First-principles data

AcPdSi3 in I4mm was studied in phonons alone in r²SCAN, at 300 K, where its electron λ_mfp (300 K, r2SCAN) equals 11.3 nm.
CdH2Y2 in I4/mmm, #139 was studied in phonons alone in r²SCAN, at 300 K, where its electron λ_mfp (300 K, r2SCAN) equals 7.7 nm.
Sc3HgO in Pm-3m was studied in phonons alone in r²SCAN, at 300 K, where its electron λ_mfp (300 K, r2SCAN) equals 8.9 nm.
CPTh2 in R-3m, #166 was studied in phonons alone in r²SCAN, at 300 K, where its electron λ_mfp (300 K, r2SCAN) equals 4.0 nm.